First-principles data

[AM05] ordered Sc0.75In0.25N (I4/mmm), (1 0 0) face, 4.5 Å film: VBM depth below vacuum = 3.67 eV
[r²SCAN] ordered InAs0.6Sb0.4 (I-4m2), (1 0 0) face, 8.9 Å film: VBM depth below vacuum = 4.83 eV